{"compound": "B2NP", "space_group": "Cmm2, no. 35", "method": "rSCAN", "calculated band-gap energy [eV]": 0.8}
{"compound": "Mo4Te7S", "space_group": "Cm, no. 8", "system": "+3% biaxial strain in the (001) plane, other dimensions held", "method": "HSE06@PBE", "remark": "doubtful: the step to a band edge, which was taken from another method's bands, may not hold here", "calculated band-gap energy [eV]": 1.0}
{"compound": "SnCdO2", "space_group": "Cm, no. 8", "system": "Cm order with 100% unlike pairs", "method": "PBE+D3(BJ)", "calculated band-gap energy [eV]": 0.8}
{"compound": "GaBPAs", "space_group": "P3m1, no. 156", "system": "-2.4% biaxial strain in the (0001) plane", "method": "GGA-PBEsol", "calculated band-gap energy [eV]": 0.0}